Calculated properties

Q: What does r2SCAN+rVV10 give for the reaction Si-C + HCl → Si-Cl + H-C of one molecule with one Si-C bond in H-free a-SiO_xC_y with 9 at.% C (cell composition Si42C10O64) (at one 1.88 Å bond picked for a low transition state, with the attacked Si bonded to 2 O and 2 C, and the leaving C to 4 Si at angles of 87°, 109° and 139° to the bond, in the product) (remark: the glass is a bond-switching model)?
A: The distance from the attacked Si to the leaving C is 2.88 Å, the distance from the attacked Si to the molecule's Cl is 2.14 Å, the distance from the molecule's Cl to the transferred H is 2.08 Å and the distance from the leaving C to the transferred H is 1.08 Å.

Task: estimate the r2SCAN+rVV10//rev-vdW-DF2 result for SiH3Cl* dissociation to SiH3* and Cl* on CH3CH(CH3)O-precovered (4.4 nm⁻²), Si-terminated C54-TiSi2(111) (supercell area of 1.36 nm²) (remark: the same calculation in rev-vdW-DF2 missed its lab check on clean surfaces' barriers; the layer has a lower arrangement that the search missed; the saddle has no imaginary mode on a rigid slab; the surface itself rearranges; counts from the reactant's rearranged layer; the top may be too high, as its layer is in a higher form than the reactant's; the search may have missed a lower arrangement of the layer; further bonds break past the saddle).
Answer: energy of the transition state relative to the gas-phase reactant 0.66 eV and energy of the transition state less that on the clean surface, both relative to the gas 0.72 eV